Calculated properties

- L10 CoPt (P4/mmm): r2SCAN+rVV10 formation energy -0.1 eV per atom